First-principles data

Formula & Space group & System & Theory & Remark & Result \\
\hline
HfNi2Cu & I4/mmm & (100) surface, 5.6 Å film & AM05 & - & work function 3.75 eV \\
LiAuC₂ & P6̄m2, hexagonal & - & PBEsol & - & volume 15.8 Å³ per atom \\
Cd₅HgO₆ & C2/m, monoclinic & Ga substituting for Cd (site 2 of 3), 1 out of 15 & r2SCAN+SOC & doubtful: it includes the strain energy of another functional's geometry & substitutional energy -1.33 eV \\
W₂IrRh₅ & Amm2, orthorhombic & - & PBEsol & - & volume 13.9 Å³ per atom \\
Y₃NiGa₃Sn₂ & P31m, trigonal & neutral Ga on the Sn site, supercell of 27 atoms & r²SCAN & - & average displacement of first-nearest-neighbor atoms away from the defect site -0.090 Å; maximum host-atom displacement Δr_max 0.149 Å \\
Ta₂WMoN₄ & P2/m, monoclinic & neutral Ta monovacancy (site 2 of 2), supercell of 32 atoms & PBEsol & - & density of states within about 0.4 eV of the Fermi energy 0.359 states/eV per atom \\
orthorhombic mercuric oxide & - & Bi substituting for Hg, 25% Bi substitution & rVV10 & - & calculated E_LUMO − E_HOMO 0.000 eV \\
Co₃PdNi₆ (010) & P2₁/m, monoclinic & d_slab = 7.0 Å & HSE06 & doubtful: it includes the strain energy of another functional's geometry & γ_surf 1.52 J m⁻² \\
YAlN₂ (010) & Pna2₁, orthorhombic & d_slab = 14.0 Å & HSE06 & - & calculated energy band gap 3.06 eV \\
Mg₆MnO₈ & Fm3̄m, cubic & - & LDA & - & maximum local spin moment 2.690 μB \\
InGaSe2 & Pmm2 & sheet, 2 layers & HSE06+D3 & - & calculated smallest valence-to-conduction band gap at the same k-point 2.095 eV \\
Ti₄TaGe₃ & C2/c, monoclinic & As substituting for Ge (next to 2 Ge and 8 Ti), 1 out of 12 & SG4 & doubtful: it includes the strain energy of another functional's geometry & substitutional energy -0.31 eV \\
CrRhPt₁₄ & P4/mmm, tetragonal & neutral Pt monovacancy (site 2 of 5), supercell of 32 atoms & PBEsol & doubtful & total spin moment ms of the cell 4.813 μB; maximum local spin moment 2.666 μB \\
MnFe₂Pt₂Ni (110) & P4/mmm, tetragonal & d_slab = 3.8 Å & PBEsol & not the ground state & work function 4.97 eV \\
BaTiO3 & C2/m & (001) surface, 6.0 Å film & HSE06 & - & γ_surf 0.76 J m⁻² \\
LaYSbO₂ (100) & I4mm, tetragonal & d_slab = 7.8 Å & PBEsol & - & γ_surf 0.92 J m⁻² \\
Ba3ZrTi2O9 & P-3m1 & neutral F interstitial, 30-atom cell & TASK & - & total spin moment ms of the cell 1 μB; maximum local spin moment 0.195 μB \\
Sn3SiGe4C8 & Fmm2 & - & LDA & - & mh* (harmonic average over directions) 0.370 m0 \\
LaAg9Zn3 & P-1 & - & HSE06 & - & density of states within about 0.4 eV of the Fermi energy 0.342 states/eV per atom \\
Hf₂ZrTaS₈ & P2/m, monoclinic & Bi substituting for Hf (site 1 of 2), 1 out of 4 & HSE06+D3(BJ) & - & density of states within about 0.4 eV of the Fermi energy 0.238 states/eV per atom \\
TaW₃Se₈ & Imm2, orthorhombic & neutral Ta on the W site (site 2 of 2), supercell of 24 atoms & r2SCAN+D3(BJ) & - & density of states within about 0.4 eV of the Fermi energy 0.300 states/eV per atom \\
MnFe₈ & I4/mmm, tetragonal & - & PBEsol & - & transverse sound velocity vt of the polycrystalline aggregate 3.589 km/s; Debye temperature from elastic constants 539.6 K \\
KLuO₂ (112̄0) & P6₃/mmc, hexagonal & d_slab = 6.7 Å & HSE06 & - & calculated energy band gap 3.10 eV \\
MgCuP & P4/nmm, tetragonal & - & PET-OMat-S (machine-learned potential) & - & VRH shear modulus G 45.52 GPa; Hill-averaged Young's modulus 117.3 GPa; C11 177.4 GPa; C12 26.77 GPa; C13 66.73 GPa; C33 160.0 GPa \\